Calculated properties

| crystal | symmetry | system | method | remark | CBM effective mass [mₑ] |
|---|---|---|---|---|---|
| Al$_3$InO$_6$ | Pc | - | DFT (PBEsol) | - | 0.32 |
| Cd$_4$H$_5$F$_3$ | P$\bar{4}$3m | - | DFT (PBEsol) | - | 0.30 |
| Bi$_2$ScSbSe$_2$Te$_4$ | Pm | - | DFT (LDA) | doubtful | 0.32 |
| PbCd$_2$SeTe$_2$ | Cm | - | DFT (PBEsol) | - | 0.31 |
| CsRbAs$_2$O$_4$ | Pmc2$_1$ | - | DFT (r2SCAN) | doubtful | 2.68 |
| Li$_6$AsPO$_8$ | Pm | - | DFT (PBEsol) | - | 0.75 |
| Na2Bi2S3Te | Cm | - | DFT (LDA) | - | 0.19 |
| ScGaF$_6$ | R$\bar{3}$ | - | DFT (LDA) | - | 1.62 |
| GaAl$_4$As$_5$ | R3m | - | DFT (PBE) | - | 0.09 |
| BiSbSe$_2$Te | C2/m | - | optB86b-vdW | doubtful: the gap is so narrow that the bands may be inverted | 0.10 |
| Mg4AsBr5 | P-62m | - | SCAN | - | 0.27 |
| Na$_3$Li$_3$Cl$_4$Br$_2$ | C2/m | - | DFT (LDA) | - | 0.37 |
| In$_2$Ga$_3$AlAs$_5$P | P1 | - | DFT (PBE) | - | 0.02 |
| Sc$_2$InN$_3$ | Immm | - | DFT (r2SCAN) | - | 0.44 |
| Al$_6$As$_2$PSb$_3$ | P31m | - | DFT (PBEsol) | doubtful: the gap is so narrow that the bands may be inverted | 0.12 |
| Sn$_2$SiGeO$_8$ | Immm | - | DFT (LDA) | - | 0.24 |
| AlIn$_3$Ga$_2$As$_6$ | P1 | - | PBEsol+D3(BJ) | doubtful: the gap is so narrow that the bands may be inverted | 0.02 |
| InGa$_2$Al$_2$P$_2$As$_3$ | Pm | - | DFT (r2SCAN) | - | 0.12 |
| defect chalcopyrite zinc gallium telluride | - | - | DFT (PBE) | - | 0.11 |
| Zn4Te2SeS | P-42m | - | DFT (PBEsol) | - | 0.10 |
| Na$_2$Li$_2$Ta$_3$NbO$_{12}$ | R3 | - | DFT (LDA) | doubtful | 1.01 |
| Cs$_2$TeBrCl$_5$ | I4mm | - | DFT (r2SCAN) | - | 0.59 |
| Janus SnSSe | P3m1 | - | PBE+D3 | - | 0.35 |
| InGaSe2 | P3m1 | sheet, 2 layers | PBE+D3(BJ) | - | 0.14 |
| Bi4Se3SCl4 | Pm | - | DFT (LDA) | - | 0.32 |
| WSSe | R3m | - | RPBE | - | 0.53 |
| Cd$_3$ZnTeSSe$_2$ | Cm | - | DFT (PBEsol) | - | 0.06 |
| Li4Zn4As3P | P-43m | - | DFT (PBEsol) | - | 0.08 |
| Mg$_2$SiGeP$_4$ | I$\bar{4}$ | - | DFT (r2SCAN) | doubtful | 0.38 |
| AgBiO2 | Pmc21 | - | DFT (PBE) | - | 0.40 |
| CsRb$_2$TaO$_8$ | I$\bar{4}$2m | - | DFT (r2SCAN) | - | 1.26 |
| Cd$_3$MgZn$_2$Te$_6$ | P31m | - | DFT (LDA) | - | 0.08 |